DFT results

formula; space group; case; method; result
fluorite titanium dioxide; No. 225; -; PET-OMat-S (machine-learned potential); lowest optical phonon frequency at Γ (imaginary shown as negative) -48.48 cm⁻¹
Ru2GeSi; P21; -0.75% uniaxial strain along [010]; PET-OMat-S (machine-learned potential); lowest optical phonon frequency at Γ (imaginary shown as negative) 123.6 cm⁻¹
antifluorite rubidium sulfide; No. 225; -; PBE+D3(BJ); "lowest optical phonon frequency at Γ (imaginary shown as negative) 84.33 cm⁻¹; average high-frequency dielectric constant 3.203; static refractive index n(0) averaged over directions 1.790; extraordinary minus ordinary refractive index 0.000"
CaSe2; No. 139; +3% [001] uniaxial strain, lateral dimensions fixed; rVV10; lowest optical phonon frequency at Γ (imaginary shown as negative) 30.24 cm⁻¹